Calculated properties

We ran mBEEF on BaSrSn₂Te₄ in No. 10 and found that its calculated direct band gap is 1.491 eV. When tetragonal zirconium(IV) oxide (at 15 GPa) is calculated with WC, the calculated direct band gap is 4.140 eV. As measured, ZrO2 (tetragonal, P42/nmc) has a smallest direct gap of 5.87 eV (film, nanostructure, 5 nm layers in Al2O3 nanolaminate, Al2O3 absorption subtracted, optical transmission and reflection).